First-principles data

- Nb2TiTa2C5 [R3m], at 2 GPa: r²SCAN ΔV/V0 -0.639 %
- Pd2Pt2Al [I4/mmm], +1% uniaxial deformation along [100]: r²SCAN V/N 14.7 A^3/atom
- Ag8SbP2 [C2/m], same cell size and shape as Pd8SbP2: LDA computed VBM–CBM gap 0.00 eV
- ZrMoNi2Si4 [P4mm]: revTPSS electronic density of states near the Fermi level (within about 0.2 eV) 0.723 states/eV per atom
- V2PdAuS4 [P312], +0.5% uniaxial strain along [0001]: r²SCAN electronic density of states near the Fermi level (within about 0.4 eV) 0.458 states/eV per atom, elastic strain energy 0.487 meV atom⁻¹, uniaxial normal stress (compression negative) 1.824 GPa
- TiPtSe3Te [Cm], at 1.5 GPa: TM electronic density of states near the Fermi level (within about 0.2 eV) 0.230 states/eV per atom
- Sn2Nb2O7 [C2/m]: LAK (remark: doubtful: it includes the strain energy of another functional's geometry) formation energy from the elements -2.42 eV atom⁻¹
- TiNb3Co7Cu [R3m]: BEEF-vdW electronic density of states near the Fermi level (within about 0.4 eV) 1.429 states/eV per atom
- ScTaZr6 [P-6m2]: PET-OMat-S (machine-learned potential) (remark: without LO-TO splitting) highest-frequency Γ mode without LO–TO splitting 208 cm⁻¹
- Lu3CuSiSe7 [P6_3], same cell size and shape as La3CuSiSe7: GGA-PBEsol effective mass of electrons 0.39 m_e
- LaIrSn2 [Cmcm]: optB86b-vdW electronic density of states near the Fermi level (within about 0.2 eV) 0.488 states/eV per atom
- Rh3CuAl4 [P4/mmm]: r²SCAN computed VBM–CBM gap 0.00 eV
- GaAl6N4As3 [R3m]: BEEF-vdW electronic density of states near the Fermi level (within about 0.4 eV) 0.122 states/eV per atom
- MgPb4S2Se3 [R3m]: r²SCAN V/N 33.8 A^3/atom
- HfTe2 [P63mc], +1.6% biaxial strain in the (0001) plane: rev-vdW-DF2 electronic density of states near the Fermi level (within about 0.2 eV) 0.276 states/eV per atom, elastic strain energy 3.307 meV atom⁻¹, mean in-plane stress (negative in compression) 1.152 GPa
- Ag2AuGaF6 [C2/m]: GGA-PBEsol G_Hill 18.91 GPa, modulus of elasticity (Hill average) 50.96 GPa, Hill-averaged Poisson ratio 0.348, longitudinal sound velocity vl (polycrystalline) 3.379 km/s, transverse acoustic velocity vT in polycrystalline form 1.632 km/s, Debye temperature from elastic constants 226.9 K
- In2Al2As3Sb [R3m]: PET-OMat-S (machine-learned potential) G_Hill 26.38 GPa, modulus of elasticity (Hill average) 67.41 GPa, elastic stiffness constant C11 86.13 GPa, elastic stiffness constant C12 31.08 GPa, elastic stiffness constant C13 30.07 GPa, elastic stiffness constant C33 100.6 GPa
- Hf3Zr3GeSi2 [P-62m]: GGA-PBEsol V/N 19.1 A^3/atom
- WCrNi6 [Pmm2], +1% uniaxial deformation along [010]: GGA-PBEsol distance from chromium to the furthest atom in its first coordination sphere 2.507 Å, mean lateral strain ε_lat -0.266 %
- Ba3ZnSe4 [R-3c], -0.8% uniaxial deformation along [0001]: GGA-PBEsol V/N 31.4 A^3/atom
- Zn4Cd6SeSTe8 [P1], biaxial ε∥ = +1%, (001) plane: r²SCAN V/N 31.0 A^3/atom
- Cs2NaBiBr6 [Fm-3m]: WC directional harmonic mean hole mass ⟨1/mh*⟩⁻¹ 1.847 m_e
- Hf3FeIr2 [P4/mmm], biaxial ε∥ = +2.4%, (001) plane: GGA-PBEsol (remark: doubtful) electronic density of states near the Fermi level (within about 0.2 eV) 0.600 states/eV per atom
- TaNb3Pt2Si4 [Cm]: LDA (remark: doubtful: it includes the strain energy of another functional's geometry) formation energy from the elements -0.74 eV atom⁻¹